First-principles data

Compound  Symmetry  Case  Method  Remark  Result
RbAl2SbTe2  P-4m2  -  optB86b-vdW  -  calculated band gap 1.0 eV
CsB2C4N  Amm2  (100) surface  r²SCAN+rVV10  -  surface energy 0.4 J/m²
hexagonal IrZrAs  P63mc  -  r²SCAN  -  energy above competing phases 53 meV/atom
tetragonal SmLaO2I2  P4mm  -  r²SCANh  4f levels left out  calculated band gap 4.6 eV